DFT results

According to B1WC, Zn6HfO8 (space group Fm-3m, cubic) has a calculated band gap E_g of 2.65 eV. According to DFT-r2SCAN, HgSnAsSb (space group I2_12_12_1, orthorhombic) (remark: doubtful; metallic, and in good metals electrons carry most of the heat; the lattice part leaves out scattering by electrons, so may be too high) has a κ_l,avg (300 K) of 0.578 W/m-K and a directionally averaged lattice thermal conductivity at room temperature without isotope scattering of 0.579 W/m-K. According to HISS, CdPb4SSe4 (space group I-4m2, tetragonal) (with the lattice vectors of CdHg4SSe4) has a calculated band gap E_g of 0.19 eV. According to r2SCAN+rVV10, Na2PdO2 (space group R-3m, rhombohedral) has a density of states within about 0.2 eV of the Fermi energy of 0.512 states/eV per atom. According to PBEsol+D3(BJ), Ca2MgO3 (space group P-3m1, trigonal) has a wavenumber of the lowest-lying optical phonon at the Brillouin zone centre (negative if imaginary) of 175.4 cm⁻¹. At the HSE06+BSE level, La2YLuO6 (space group P2_1/c, monoclinic) (remark: doubtful) shows an E_B of the lowest-lying direct exciton of 0.543 eV, a lowest optically allowed excitonic transition energy of 5.851 eV and a refractive index at 589 nm including excitonic effects of 2.073. According to MS-B86bl, HgRhNiIn (space group F-43m, cubic) (with the lattice vectors of MgRhNiIn) has a density of states within about 0.2 eV of the Fermi energy of 0.603 states/eV per atom, a Fermi-surface average of v_F of 4.677 10⁵ m/s and a maximum site-projected spin moment of 0.053 Bohr magnetons. At the DFT-PBEsol level, CaAl2C2 (space group P-3m1, trigonal) (at 2 gigapascals) shows a volume of 12.7 Å³ per atom. At the BLYP level, ZnV2O6 (space group C2, monoclinic) (under +1.8% shear between [010] and [001]) shows an E(ε) − E(0) of 0.457 meV atom⁻¹ and a tangential stress of 0.538 GPa. According to HISS, Ta2MoN3 (space group R32) has a density of states within about 0.2 eV of the Fermi energy of 0.295 states/eV per atom. According to PET-OMAD-S (machine-learned potential), Ti2PdSi2 (space group Immm, orthorhombic) (remark: without LO-TO splitting) has a highest Γ-point phonon frequency of 496 cm⁻¹. According to PET-OMAD-S (machine-learned potential), Ta3Ru (space group Fm-3m, cubic) (remark: without LO-TO splitting) has a highest Γ-point phonon frequency of 195 cm⁻¹.